DFT results

rVV10 run on Sn5SiAs6 [Cm] finished: lowest zone-center optical phonon frequency (negative if imaginary) = 41.55 cm⁻¹
DFT-PBEsol run on Br₂H₄NiO₂ [C2/m] finished: lowest zone-center optical phonon frequency (negative if imaginary) = -218.7 cm⁻¹
DFT-r2SCAN run on ordered AlAs₀.₅Sb₀.₅ [P-4m2] finished: lowest zone-center optical phonon frequency (negative if imaginary) = 86.33 cm⁻¹, lattice thermal conductivity (κ_xx + κ_yy + κ_zz)/3 at room temperature = 54.29 W/(m·K), lattice thermal conductivity perpendicular to the c axis at room temperature = 56.85 W/(m·K), c-axis component of the lattice thermal conductivity tensor at room temperature = 49.18 W/(m·K), average lattice thermal conductivity of the isotopically pure crystal at room temperature = 55.78 W/(m·K)
DFT-r2SCAN run on CdTe₃Zn₂ [Cc], (001) in-plane biaxial strain of +1.5%, no out-of-plane cell relaxation finished: lowest zone-center optical phonon frequency (negative if imaginary) = 38.17 cm⁻¹, one-third of the trace of the high-frequency dielectric tensor = 7.853, orientationally averaged refractive index in the long-wavelength limit = 2.802
DFT-PBEsol run on BaGeZn [P6₃/mmc], (0001) in-plane biaxial strain of +2.4%, no out-of-plane cell relaxation finished: lowest zone-center optical phonon frequency (negative if imaginary) = 60.96 cm⁻¹
DFT-r2SCAN run on BiIn₂LaTe₄ [P2/m], (001) in-plane biaxial strain of +3.6%, no out-of-plane cell relaxation finished: lowest zone-center optical phonon frequency (negative if imaginary) = -40.16 cm⁻¹
DFT-r2SCAN run on Ag₃AuPt₂ [P4/mmm], pressure: 3 GPa finished: lowest zone-center optical phonon frequency (negative if imaginary) = 46.69 cm⁻¹
DFT-PBEsol run on CdHg3STe3 [Amm2], +1.6% biaxial strain in the (001) plane finished: lowest zone-center optical phonon frequency (negative if imaginary) = 15.89 cm⁻¹
DFT-PBEsol run on CuGeInS₄ [I-4], cell parameters taken from CuInSiS₄ finished: lowest zone-center optical phonon frequency (negative if imaginary) = 84.58 cm⁻¹
HSEsol run on Co₂LaPb₂Zr [P-3m1] finished: lowest zone-center optical phonon frequency (negative if imaginary) = 93.96 cm⁻¹
DFT-r2SCAN run on Ca₂O₅W [C2] finished: lowest zone-center optical phonon frequency (negative if imaginary) = 157.8 cm⁻¹, one-third of the trace of the high-frequency dielectric tensor = 3.423, orientationally averaged refractive index in the long-wavelength limit = 1.850
PET-OMat-S+D3(BJ) (machine-learned potential) run on HfS₃Se₃Sn₂ [P3m1] finished: lowest zone-center optical phonon frequency (negative if imaginary) = 19.59 cm⁻¹
DFT-r2SCAN run on Ag₂CaMg₂ [I4/mmm], biaxially strained by +2% in the (100) plane finished: lowest zone-center optical phonon frequency (negative if imaginary) = 80.37 cm⁻¹
DFT-r2SCAN run on ordered CuS₀.₄Se₀.₂Te₀.₄ [R3m] finished: lowest zone-center optical phonon frequency (negative if imaginary) = 31.18 cm⁻¹
DFT-r2SCAN run on LaO₈ScTa₂ [C2], cell parameters taken from LaLuTa₂O₈ finished: lowest zone-center optical phonon frequency (negative if imaginary) = 58.29 cm⁻¹
DFT-PBEsol run on Ca8Cd3Ag [P422], on the lattice of Ca8Zn3Ag finished: lowest zone-center optical phonon frequency (negative if imaginary) = 23.27 cm⁻¹
HISS run on Sr2RhAg [P4/mmm] finished: lowest zone-center optical phonon frequency (negative if imaginary) = 68.36 cm⁻¹
PET-OMat-S+D3(BJ) (machine-learned potential) run on AlCCl₄CuO [P-1], uniaxial strain ∥ [100]: -0.5% finished: lowest zone-center optical phonon frequency (negative if imaginary) = 37.15 cm⁻¹
HSEsol run on AlRuY [P-62m] finished: lowest zone-center optical phonon frequency (negative if imaginary) = 93.96 cm⁻¹
LC-ωPBE run on Ca₂IInO₆ [R3] finished: lowest zone-center optical phonon frequency (negative if imaginary) = 91.83 cm⁻¹
DFT-PBEsol run on HfCo3Zn2 [P4/mmm] finished: lowest zone-center optical phonon frequency (negative if imaginary) = 99.35 cm⁻¹
DFT-PBEsol run on Br₂I₃InK₄ [C2/m], uniaxial strain ∥ [010]: +1% finished: lowest zone-center optical phonon frequency (negative if imaginary) = 19.28 cm⁻¹, one-third of the trace of the high-frequency dielectric tensor = 3.519, orientationally averaged refractive index in the long-wavelength limit = 1.876
MACE-MPA-0 (machine-learned potential) run on MoV₆ [R-3], biaxially strained by -1.5% in the (0001) plane finished: lowest zone-center optical phonon frequency (negative if imaginary) = 159.1 cm⁻¹
DFT-r2SCAN run on chalcopyrite Sb₂SiZn, biaxially strained by +1% in the (100) plane finished: lowest zone-center optical phonon frequency (negative if imaginary) = 61.00 cm⁻¹
DFT-r2SCAN run on CdCl₆KSb [P312], biaxially strained by -2% in the (0001) plane finished: lowest zone-center optical phonon frequency (negative if imaginary) = 33.43 cm⁻¹, one-third of the trace of the high-frequency dielectric tensor = 3.078, orientationally averaged refractive index in the long-wavelength limit = 1.754, optical birefringence (extraordinary minus ordinary) = -0.163
DFT-r2SCAN run on MgCd5S6 [R3], on the lattice of MgCd5Se6 finished: lowest zone-center optical phonon frequency (negative if imaginary) = 52.71 cm⁻¹, one-third of the trace of the high-frequency dielectric tensor = 5.169, orientationally averaged refractive index in the long-wavelength limit = 2.273
PET-OMat-S (machine-learned potential) run on Ge₂Pt₄Zn [P4/mmm] finished: lowest zone-center optical phonon frequency (negative if imaginary) = 24.71 cm⁻¹
DFT-r2SCAN run on ordered HfGe₀.₅Si₀.₅O₄ [C2/m] finished: lowest zone-center optical phonon frequency (negative if imaginary) = 67.14 cm⁻¹, one-third of the trace of the high-frequency dielectric tensor = 4.179, orientationally averaged refractive index in the long-wavelength limit = 2.044
DFT-PBEsol run on NbTaTi [Imma] finished: lowest zone-center optical phonon frequency (negative if imaginary) = 86.30 cm⁻¹
DFT-r2SCAN run on Ti3Co [Immm], +4.5% shear strain between [100] and [001] finished: lowest zone-center optical phonon frequency (negative if imaginary) = 141.6 cm⁻¹
DFT-HSE06 run on AuSiSr [P6₃/mmc] finished: lowest zone-center optical phonon frequency (negative if imaginary) = 52.20 cm⁻¹
DFT-PBEsol run on HgTl2PbBr4 [C2/m], -1.5% biaxial strain in the (010) plane finished: lowest zone-center optical phonon frequency (negative if imaginary) = 14.63 cm⁻¹, one-third of the trace of the high-frequency dielectric tensor = 6.514, orientationally averaged refractive index in the long-wavelength limit = 2.552